Calculated properties

When the etch step (*O)3TiF + H2O(g) → (*O)2TiF(OH)···*OH (H2O adding across the Ti-O back bond; Ti in place of the reacting Si atom) on α-cristobalite SiO₂(101) slab terminated by 4.9 single Si–OH groups per nm² of surface (1.63 nm² cell) is calculated with transition-state theory on HSE06-D3(BJ)//r2SCAN+rVV10 (remark: r2SCAN+rVV10 missed its lab check on barriers), the log10(r/s⁻¹) for barrier crossing per vacant site from the gas at 1 Torr and 25 °C is 0.6, the log10(r/s⁻¹) for barrier crossing per vacant site from the gas at 1 Torr and 250 °C is 1.2, the log10(r/s⁻¹) for barrier crossing per vacant site from the gas at 1 Torr and 600 °C is 1.7, the log base 10 of the per-second reaction rate constant of the adsorbed species at 25 °C is 3.2, the log base 10 of the per-second reaction rate constant of the adsorbed species at 250 °C is 7.4 and the log base 10 of the per-second reaction rate constant of the adsorbed species at 600 °C is 9.7.
We ran transition-state theory on ωB97M-V//r2SCAN+rVV10 with a CCSD(T) cluster correction on the etch step (*Si)SiH2F + HF(g) → *SiH + SiH2F2(g) (HF breaking the last Si-Si back bond) on Si(111) with one H on each top Si atom (1.15 nm² cell) (remark: r2SCAN+rVV10 missed its lab check on barriers) and found that its log10(rate/s⁻¹) per free site, from the gas at 1 Torr and 25 °C is -20.9, its log10(rate/s⁻¹) per free site, from the gas at 1 Torr and 250 °C is -10.9, its log10(rate/s⁻¹) per free site, from the gas at 1 Torr and 600 °C is -5.4, its log10 of the kinetic constant in s⁻¹ for the adsorbed molecule passing over the barrier at 25 °C is -15.9, its log10 of the kinetic constant in s⁻¹ for the adsorbed molecule passing over the barrier at 250 °C is -4.2 and its log10 of the kinetic constant in s⁻¹ for the adsorbed molecule passing over the barrier at 600 °C is 2.1.